Calculated properties

r2SCAN+rVV10 gives the reaction O-H* + Mo(cht)(CO)3 → O-Mo(CO)3(cht·H)* (Mo(cht)(CO)3 = tricarbonyl(cycloheptatriene)molybdenum) on β-Si3N4(0001) with 6.0 × 10¹⁴ cm⁻² OH and 6.0 × 10¹⁴ cm⁻² NH (slab cell with a surface area of 1.50 nm²) (remark: this method missed its lab check on barriers; the slab has a lower form) a surface reaction barrier starting from the adsorbed state of 1.29 eV and a transition-state level, with the zero of energy at the separated reactants of 0.46 eV.
ωB97M-V//r2SCAN+rVV10 gives the reaction NH3(g) → NH2* + H* (dissociative adsorption; NH2 goes to the Al adatom and H to the N rest atom) at an adatom and the nearest rest atom (bare Al and bare N) on clean AlN(000-1)-2×2 with Al adatoms (1.00 nm² cell) (remark: r2SCAN+rVV10 missed its lab check on barriers) a barrier height referenced to the adsorbed state of 0.49 eV, a ΔE‡ measured from the infinitely separated reactants of -1.40 eV and an activation energy of the reverse reaction of 1.86 eV.